## Zr₄Ta₃ in I4/mmm
r2SCAN results
permittivity at 633 nm (ε1): -7.1
permittivity at 633 nm (ε2): 12

## YMg₂Ga₉ in P4/mmm
r2SCAN results
permittivity at 633 nm (ε1): -36
permittivity at 633 nm (ε2): 28

## YCo3Cu2 in P6/mmm
r2SCAN results
permittivity at 633 nm (ε1): -2.0
permittivity at 633 nm (ε2): 26

## Au₄ZnIn in P2₁/m
r2SCAN results
permittivity at 633 nm (ε1): -19
permittivity at 633 nm (ε2): 14

## Y3Ni8In in R3m
r2SCAN results
permittivity at 633 nm (ε1): -4.6
permittivity at 633 nm (ε2): 21

## La₆SbAs₃P₂ in C2/m
r²SCAN+rVV10 results
permittivity at 633 nm (ε1): 7.9
permittivity at 633 nm (ε2): 8.3

## Sr2Au4InGe3 in P-4m2
r2SCAN results
permittivity at 633 nm (ε1): -3.0
permittivity at 633 nm (ε2): 12

## La₂Mg₄NiIr in Amm2
r2SCAN results
permittivity at 633 nm (ε1): -1.1
permittivity at 633 nm (ε2): 21